Crystal	Symmetry	expt.	Theory	Result
beryllium silicon nitride	Pna2₁	-	r²SCAN	splitting between the lowest and next conduction bands at the conduction band minimum 0.46 eV; closest approach in energy of the top valence band to the next lower band around the VBM 0.01 eV; effective hole mass m_h* along the direction of smallest mass 0.90 m₀; m_h* along the heaviest direction 3.07 m₀; energy separation between the VBM and the opposite-spin valence band edge 0.00 eV; separation ΔE between the top valence band and the next lower band at the hole band edge 0.09 eV
YAgScGaO₅	P31m	-	r²SCAN	splitting between the lowest and next conduction bands at the conduction band minimum 1.30 eV; closest approach in energy of the top valence band to the next lower band around the VBM 0.00 eV; effective hole mass m_h* along the direction of smallest mass 2.26 m₀; energy separation between the VBM and the opposite-spin valence band edge 0.00 eV; separation ΔE between the top valence band and the next lower band at the hole band edge 0.00 eV
Sn(SO₄)(SeO₄)	P-3	-	r2SCAN+rVV10	splitting between the lowest and next conduction bands at the conduction band minimum 0.63 eV; closest approach in energy of the top valence band to the next lower band around the VBM 0.00 eV; effective hole mass m_h* along the direction of smallest mass 11.93 m₀; m_h* along the heaviest direction 16.5 m₀; energy separation between the VBM and the opposite-spin valence band edge 0.00 eV; separation ΔE between the top valence band and the next lower band at the hole band edge 0.17 eV
LSAO	I4mm	-	r²SCAN	splitting between the lowest and next conduction bands at the conduction band minimum 1.73 eV; closest approach in energy of the top valence band to the next lower band around the VBM 0.16 eV; effective hole mass m_h* along the direction of smallest mass 1.41 m₀; m_h* along the heaviest direction 2.33 m₀; energy separation between the VBM and the opposite-spin valence band edge 0.00 eV; separation ΔE between the top valence band and the next lower band at the hole band edge 0.72 eV
TlGa3(BO3)4	P2/c	-	r2SCAN+rVV10	splitting between the lowest and next conduction bands at the conduction band minimum 1.56 eV; closest approach in energy of the top valence band to the next lower band around the VBM 0.17 eV; effective hole mass m_h* along the direction of smallest mass 1.28 m₀; m_h* along the heaviest direction 4.35 m₀; energy separation between the VBM and the opposite-spin valence band edge 0.00 eV; separation ΔE between the top valence band and the next lower band at the hole band edge 0.29 eV
ScGeAsO₆	P312	-	r2SCAN+rVV10	splitting between the lowest and next conduction bands at the conduction band minimum 0.53 eV; closest approach in energy of the top valence band to the next lower band around the VBM 0.00 eV; effective hole mass m_h* along the direction of smallest mass 1.36 m₀; m_h* along the heaviest direction 6.35 m₀; energy separation between the VBM and the opposite-spin valence band edge 0.00 eV; separation ΔE between the top valence band and the next lower band at the hole band edge 0.34 eV
MgZnO₂	P4/nmm	-	r²SCAN	splitting between the lowest and next conduction bands at the conduction band minimum 2.73 eV; closest approach in energy of the top valence band to the next lower band around the VBM 0.00 eV; effective hole mass m_h* along the direction of smallest mass 0.59 m₀; energy separation between the VBM and the opposite-spin valence band edge 0.00 eV; separation ΔE between the top valence band and the next lower band at the hole band edge 0.05 eV
InNb4Te4Se4	R3m	-	r2SCAN+rVV10	splitting between the lowest and next conduction bands at the conduction band minimum 0.28 eV; closest approach in energy of the top valence band to the next lower band around the VBM 0.25 eV; effective hole mass m_h* along the direction of smallest mass 4.45 m₀; m_h* along the heaviest direction 8.09 m₀; energy separation between the VBM and the opposite-spin valence band edge 0.18 eV; separation ΔE between the top valence band and the next lower band at the hole band edge 0.40 eV
carborundum	Cmc2₁	SiC (α, hexagonal, P63mc): hole mass = 1 m_e	r²SCAN	splitting between the lowest and next conduction bands at the conduction band minimum 0.55 eV; closest approach in energy of the top valence band to the next lower band around the VBM 0.04 eV; effective hole mass m_h* along the direction of smallest mass 0.36 m₀; m_h* along the heaviest direction 2.05 m₀; energy separation between the VBM and the opposite-spin valence band edge 0.00 eV; separation ΔE between the top valence band and the next lower band at the hole band edge 0.11 eV
CsPrTe₂	R-3m	-	r2SCAN+rVV10	splitting between the lowest and next conduction bands at the conduction band minimum 2.18 eV; closest approach in energy of the top valence band to the next lower band around the VBM 0.00 eV; effective hole mass m_h* along the direction of smallest mass 0.41 m₀; m_h* along the heaviest direction 2.42 m₀; energy separation between the VBM and the opposite-spin valence band edge 0.00 eV; separation ΔE between the top valence band and the next lower band at the hole band edge 0.00 eV